luzonite-type InGa3As4 by GW (G0W0 from HSE06) -> calculated band gap Eg 1.22 eV; vs measured: In0.25Ga0.75As (alloy, F-43m): band gap 1.18 eV (film, strained on GaAs, optical measurement)